{"compound": "amorphous indium-zinc oxide (5:1 In:Zn)", "system": "In atom (bonded to 5 O at 2.03 to 2.25 Å), melt-quench model no. 3, without defects", "method": "r2SCAN with semicore states", "remark": "such values missed their lab check, which had only other elements; a learned potential made the glass", "quadrupole coupling C_Q of ¹¹⁵In [MHz]": 303}
{"compound": "C substituting for Si near the SiO2/4H-SiC interfaces on the (0001) and (000-1) faces, model 3", "system": "Si-face 4H-SiC (0001) with SiO2, interface 1, site 0.8 Å inside the 4H-SiC bonded to 3 C atoms and 1 O atoms", "method": "DFT-HSE06", "remark": "one site in one model", "net spin moment (charge state -2) [μB]": 0.00, "length of the C atom's shortest bond, to C (charge state -2) [Å]": 1.602, "intrinsic atomic orbital (IAO) charge of the C atom (charge state -2) [e]": -0.79}
{"compound": "zinc-blende GaAs", "space_group": "F-43m", "system": "Ta on Ga's site, charge +2, no free-carrier scattering, 1e20 defects/cm³", "method": "HSE06 (partly with r2SCAN force constants) + T-matrix and Boltzmann transport", "remark": "the same calculation in r2SCAN missed its lab check on dopants that give free carriers; from a small supercell, whose images affect the defect strongly", "mean phonon-defect scattering rate from the mass change alone (0.5 THz) [ns⁻¹]": 0.029, "mean phonon-defect scattering rate from the mass change alone (1 THz) [ns⁻¹]": 0.74, "mean phonon-defect scattering rate from the mass change alone (1.5 THz) [ns⁻¹]": 12, "mean phonon-defect scattering rate from the mass change alone (2 THz) [ns⁻¹]": 64, "mean phonon-defect scattering rate from the mass change alone (3 THz) [ns⁻¹]": 23, "mean phonon-defect scattering rate from the mass change alone (4 THz) [ns⁻¹]": 6.7}
{"compound": "protonolysis channel of the gas-phase HfI4 + CH3CH(CH3)OH reaction leading to Hf(CH3CH(CH3)O)I3 + HI", "method": "ωB97X-D3(BJ)", "Hf-I distance (reacting bond in the first reactant) [Å]": 2.64, "Hf-I Mayer bond order (reacting bond in the first reactant)": 1.26, "Hirshfeld charge on the Hf in the first reactant [e]": 0.39, "H-O distance (reacting bond in the second reactant) [Å]": 0.96, "H-O Mayer bond order (reacting bond in the second reactant)": 0.98}
{"compound": "molybdenite (molybdenum disulfide)", "space_group": "P63/mmc", "system": "Au incorporated on the Mo sublattice (Au_Mo), Δμ_i = 0 for all elements, relative to the elemental phases", "method": "DFT-HSE06", "remark": "a hybrid suits this metal reservoir poorly; not checked against measurements", "most stable charge with Fermi level in mid gap [e]": 0.00}
{"compound": "reactant complex (RC) for the ligand-exchange reaction Sc(C2H5)Br2 + Zn(C2H5)2 → Sc(C2H5)2Br + Zn(C2H5)Br in the gas phase", "system": "spin multiplicity 1", "method": "PW6B95-D3(BJ)//ωB97X-D3(BJ)", "remark": "not checked against measurements", "enthalpy at 298 K relative to the separated reactants [kJ/mol]": -133.1}
{"compound": "Ge(111) with a single hydrogen atom chemisorbed on each first-layer germanium atom", "system": "etch step (*Ge)3Ge(OH) + H2O(g) + H2O(g) → (*Ge)2Ge(OH)2 + *GeH + H2O(g) (H2O breaking the Ge-Ge back bond, with a second H2O as the proton's relay), periodic slab with a lateral area of 1.25 nm²", "method": "r2SCAN+rVV10", "change in the cell's outward dipole (at the transition state, from the surface before the step) [e Å]": 0.18, "change in the cell's outward dipole (after the step, with any gaseous product gone, from the surface before the step) [e Å]": -0.05}
{"compound": "a-In–Ga–Zn–O with cation ratio In:Ga:Zn = 2:3:1", "system": "O atom (bonded to 2 Ga and 1 Zn at 1.83 to 1.96 Å), melt-quench model no. 3, without defects", "method": "LAK on r2SCAN geometries", "remark": "such values missed their lab check; a learned potential made the glass", "quadrupole coupling C_Q of ¹⁷O [MHz]": 4.73}
{"compound": "P-4m2 GaAlAs2 with 3.4×10²⁰ C atoms/cm³ occupying 1.56% of the As positions", "system": "neutral dopants arranged periodically in an ordered alloy, fixed undoped r2SCAN cell, without spin-orbit interaction", "method": "LAK on r2SCAN geometries", "remark": "not checked against measurements", "energy of the conduction valley at Γ relative to the band edge (undoped host) [eV]": 0.144, "change on doping in the energy of the conduction valley at Γ relative to the band edge [eV]": -0.042, "energy of the conduction valley at 0.94 of the way from Γ to M relative to the band edge (undoped host) [eV]": 0.248, "change on doping in the energy of the conduction valley at 0.94 of the way from Γ to M relative to the band edge [eV]": 0.018}
{"compound": "hafnium disilicide (HfSi2)", "space_group": "Cmcm", "system": "cleavage along the (110) plane, C49 phase (c < a < b setting), cleaved across a 0.70 Å interplanar gap, Si-terminated on both faces", "method": "PBEsol on rescaled r2SCAN geometries", "remark": "not checked against measurements; may be of another magnetic state; may depend on the slab's thickness; the slab may have begun to change phase, so it may depend on the thickness", "relaxed work of separation (both faces together, in the 1×1 cell) [J/m²]": 4.17}
{"compound": "SiHCl3 over fluorinated c-In2O3(111) (bixbyite, 3.4 F_br per nm²)", "system": "coverage 0.56 per nm², reacted: split into SiCl3 (on O) and H (on F and O), 1 Si-H bond opened", "method": "r2SCAN+rVV10", "remark": "not checked against measurements; electrons probably enter the slab's conduction band, so it's sensitive to the cell and method; other products may be lower", "reactive adsorption energy from the gas (negative if exothermic) [eV]": -1.60}
{"compound": "product complex of the gas-phase ligand exchange Co(tmeda)Cl2 + AlI3 → Co(tmeda)ClI + AlClI2", "system": "quartet; tmeda: tetramethylethylenediamine", "method": "ωB97X-D3(BJ)", "Co-Cl distance (bond that the reaction breaks) [Å]": 2.51, "Co-Cl Mayer bond order (bond that the reaction breaks)": 0.36, "Al-I distance (bond that the reaction breaks) [Å]": 5.07, "Al-I Mayer bond order (bond that the reaction breaks)": 0.00, "Co-I distance (bond that the reaction forms) [Å]": 2.55, "Co-I Mayer bond order (bond that the reaction forms)": 0.96}
{"compound": "Ta at the Σ9 (114)[1-10] symmetric tilt grain boundary in fcc Rh", "system": "one solute atom per 1.23 nm²", "method": "DFT-r2SCAN", "remark": "not checked against measurements; the host has moments that may be an artifact; the fracture surfaces are metastable", "free-surface segregation energy from a substitutional site in bulk Rh (negative if bound) (solute at its most stable site on either fracture surface) [eV]": -0.60}
{"compound": "Al0.75Sc0.25N (wurtzite), Ca content 8.33% and Ti content 8.33% of cation sites", "system": "unstressed, one Al28Sc12Ti4Ca4N48 SQS, uniform polarity inversion across the flat-layer hexagonal state", "method": "DFT-r2SCAN", "remark": "the same calculation in r2SCAN+rVV10 missed its lab check; real films switch at far lower fields", "intrinsic coercive field from the path's steepest slope (forward) [MV/cm]": 14.0, "intrinsic coercive field from the path's steepest slope (backward) [MV/cm]": 11.8}
{"compound": "low quartz (silica)", "system": "Ge incorporated on the Si sublattice paired with F incorporated on the O sublattice (Ge_Si–F_O), minimum-energy configuration at every charge state", "method": "DFT-HSE06", "remark": "not checked against measurements", "relaxation volume (charge 0) [Å³]": 22.3}
{"compound": "periodic (101) heterostructure of rutile-structured TiO2 and SnO2", "system": "Pc phase at zero stress, repeating sequence of 1 and 3 cation layers, referred to the undistorted rutile axes", "method": "DFT (LDA)", "remark": "not checked against measurements", "lattice constant a [Å]": 4.676, "lattice constant b [Å]": 4.690, "lattice constant c [Å]": 3.132, "volume per formula unit [Å³]": 34.34, "largest deviation of a cell angle from 90° [degrees]": 0.1}